DFT results

Crystal  Symmetry  Theory  Splitting of the top two valence bands [eV]
K3ErV2O8  P-3m1  r2SCAN  0.00
BaSb2O6 (barium metaantimonate)  No. 70  r2SCAN  0.00
K5O5Sb  No. 5  r2SCAN  0.42
Ca2H2Te  No. 139  r2SCAN  0.95
KNaO3Ti  No. 15  r2SCAN  0.12
S2Cl2  Fdd2  r2SCAN+rVV10  0.00
SmVO4  I41/amd  r2SCAN  0.02
C19H14F3OP  No. 2  r2SCAN+rVV10  0.00
BeSe4Zn3  No. 121  r2SCAN  0.00
Sr2MgTe3  Pnma  r2SCAN+rVV10  0.00
alpha-Al4C4Si  -  r2SCAN  0.00
AsCs2HSn  No. 11  r2SCAN+rVV10  0.38
F6GaPa  No. 225  r2SCAN  2.56
Ba2S6ScTa  No. 166  r2SCAN  0.09
CsBiUO6  Imma  r2SCAN  0.09
Al2O6SrTi  No. 15  r2SCAN  0.00